First-principles data

Within r²SCAN, Ba2PbSnO6 (space group C2/m) is found to have an atomic volume of 14.9 Å³/atom.
Within OFR2, W$_4$Ta (space group R-3m) is found to have an atomic volume of 16.1 Å³/atom.